{"compound": "WPBr", "space_group": "R3m", "system": "sheet, 1 layer", "method": "PBE+D3(BJ)", "formation energy [eV per atom]": 0.02}
{"compound": "AuInTe2", "space_group": "P3m1, trigonal", "method": "GGA-PBEsol", "formation energy [eV per atom]": -0.14}
{"compound": "Sb2SeSTe", "space_group": "Pm", "method": "PET-OMat-S+D3(BJ) (machine-learned potential)", "formation energy [eV per atom]": -0.25}
{"compound": "In4Se3S", "space_group": "Cm, monoclinic", "system": "nanosheet, number of layers: 1", "method": "r²SCAN+D4", "remark": "doubtful: it includes the strain energy of another functional's geometry", "formation energy [eV per atom]": -0.64}
{"compound": "HfZrS4", "space_group": "I-4m2, tetragonal", "method": "r²SCAN", "formation energy [eV per atom]": -1.71}
{"compound": "BaSr2TiSn2O9", "space_group": "P-3m1, trigonal", "method": "GGA-PBE", "formation energy [eV per atom]": -2.51}
{"compound": "Fe2Cu4PtNi", "space_group": "Amm2, orthorhombic", "method": "PET-OMat-S (machine-learned potential)", "formation energy [eV per atom]": 0.02}
{"compound": "scandium aluminate", "space_group": "R3c, rhombohedral", "method": "MS2", "remark": "doubtful: it includes the strain energy of another functional's geometry", "formation energy [eV per atom]": -3.46}